First-principles data

Compound  Symmetry  System  Method  Lowest q = 0 optical phonon frequency ν<sub>opt</sub> (minus sign if imaginary) [cm-1]
wurtzite CdSe  P63mc  -2% uniaxial strain along [0001]  bond-order (force field)  58.67